## the reaction CH3CH2OH* → CH3CHOH* + H* on Ir(111) precovered with 2.9 PF3 per nm², 1.03 nm² cell
rev-vdW-DF2 results
remark: this method missed its lab check on clean surfaces' barriers
activation barrier relative to the adsorbed reactant: 0.68 eV
activation energy of the reverse reaction from the separately adsorbed products: 0.92 eV
change in transition-state energy from the clean surface, with both energies relative to the gas: -0.04 eV

## HF adsorption on the Ru/Si-terminated CsCl-type RuSi(110) surface bearing 14.4 F per nm², lateral cell area: 0.97 nm²
RPBE//rev-vdW-DF2 results
remark: the same calculation in rev-vdW-DF2 missed its lab check on clean surfaces; the surface itself rearranges; the layer rearranges into a lower form than its reference; an adsorbed state may be short-lived; the layer has a lower arrangement that the search missed; the search may have missed a lower arrangement of the layer; may include a further rebuilding of the surface; the layer is metastable
ΔE_ads (negative for stable adsorption): 0.28 eV

## wet-etch step in which HF in water breaks the Ge-O bond of the GeO₂ cluster model Ge(OH)₃-OGe(OH)₃, 2 additional explicit water molecules, 1 M etchant, associative mechanism
B3LYP-D4/C-PCM results
remark: this method missed its lab check
Gibbs free energy rise ΔG (25 °C, between the two barrier-defining points of ωB97M-V): 34.8 kJ/mol

## NbN [Fm3̄m, cubic], (110) biaxial tension, equal in-plane strains, zero out-of-plane normal stress
RPBE results
remark: in r2SCAN the structure is unstable, or nearly so, even before it's strained
true stress averaged over the two in-plane directions at ε_biax = 12%: 31.9 GPa
true stress averaged over the two in-plane directions at ε_biax = 14%: 36.5 GPa
true stress averaged over the two in-plane directions at ε_biax = 16%: 40.9 GPa
true stress averaged over the two in-plane directions at ε_biax = 18%: 44.5 GPa
true stress averaged over the two in-plane directions at ε_biax = 20%: 47.4 GPa
true stress averaged over the two in-plane directions at ε_biax = 22%: 49.8 GPa

## amorphous In-Ga-Zn oxide (In:Ga:Zn = 3:1:2), Ga atom (with a share of the trapped electrons; neighbours O at 1.86, 1.87 and 2.00 Å; nearest metal In at 2.68 Å; 2.76 Å from the defect) at interstitial H (charge -1; as a hydroxyl; nearest metals Zn at 2.6 Å, In at 2.8 Å, Ga at 2.8 Å, In at 2.8 Å and Zn at 2.9 Å)
DFT (r2SCAN) results
remark: a learned potential made the glass; it may ionize in a larger cell; metals trap two of the electrons, and in HSE06 such forms are almost never as stable as charge +1
change in s-orbital occupation in the atomic sphere relative to the same atom in the defect-free structure: 0.14

## amorphous In-Ga-Zn oxide (In:Ga:Zn = 1:1:2), O atom (of a hydroxyl; neighbours In at 2.18 Å (which has 6 O), In at 2.19 Å (6 O); H at 0.970 Å; 0.97 Å from the defect) at interstitial H (charge +1; as a hydroxyl; nearest metals In at 2.7 Å, In at 2.8 Å, Zn at 2.9 Å, Zn at 2.9 Å and Ga at 3.1 Å)
r2SCAN with a full core hole results
remark: such values missed their lab check; a learned potential made the glass
defect-induced shift of the same atom's O K-edge onset: 1.89 eV
shift of the intensity-weighted mean energy of the O K-edge absorption vs. the same atom with the defect absent: 0.88 eV

## the product complex of the gas-phase ligand exchange Al(C2H5)3 + SiCl(CH3)3 → Al(C2H5)2Cl + Si(CH2CH3)(CH3)3, singlet
ωB97X-D3(BJ) results
relative entropy at 298 K and 1 bar (vs. separated reactants): -165.8 J/(mol K)
sum of Hirshfeld charges on the atoms of the first reactant: 0.11 e

## MgAl2O4 [Fd-3m], spinel structure, in tension along [110], other stresses relaxed
DFT-PBEsol results
remark: past the first instability in r2SCAN
true tensile stress σ at ε = 17.5%: 23.9 GPa
true tensile stress σ at ε = 20%: 25.8 GPa
true tensile stress σ at ε = 22.5%: 27.2 GPa
true tensile stress σ at ε = 25%: 28.6 GPa
true tensile stress σ at ε = 27.5%: 29.7 GPa
true tensile stress σ at ε = 30%: 30.2 GPa

## short-circuited Mo(110)/Pca2_1-Hf₀.₅Zr₀.₅O₂(001)/Mo(110) heterostructure, 8 cation planes thick, ordered alloy, bcc Mo strained to fit the film, abrupt single-domain model, polarization counted from cubic fluorite, with Nb in place of all the outermost cations and 1/2 O added for each outermost cation at its top interface
LDA on r2SCAN+rVV10 geometries results
remark: not checked against measurements; such voltages were far off in lab checks, mostly with the wrong sign
built-in voltage (ΦBn,top − ΦBn,bottom)/q at D = 0: 0.39 V

## TiSi₂O₆ in non-crystalline form, one CO2 molecule, at one cell's bottleneck, in a ring of 1 Ti, 7 Si and 8 O atoms, centred 1.98 Å from the nearest atom of the undisturbed glass, closest contact C to O 2.42 Å
transition-state theory on r2SCAN+rVV10 results
remark: not checked against measurements; a learned potential made the glass; may hold only below about 10^3 Pa; for the intact gas, which may also react with the glass; uncertain by an order of magnitude or more; a real film may be far more permeable
log10 of that cell's dilute-gas permeability in mol/(m s Pa) at 25 °C: -33.4

## clean m-HfO₂(1̄11), C atom (bonded to 3 H and N; C-N 1.46 Å) of intact adsorbed Zr(NMe2)4, 0.76 nm⁻² coverage
r2SCAN+rVV10 results
smallest bond length d(C–H): 1.10 angstrom
maximum C–H bond length: 1.11 angstrom
vertical position with respect to the top non-H surface atom prior to adsorption: 1.2 angstrom

## Zn-decorated Σ9 (114)[11̄0] symmetric tilt grain boundary in fcc Rh, solute coverage 0.82 atoms/nm²
RPBE results
remark: the same calculation in r2SCAN missed its lab check
minimum segregation energy over all sites, relative to the most stable bulk Rh site (negative if bound): -0.29 eV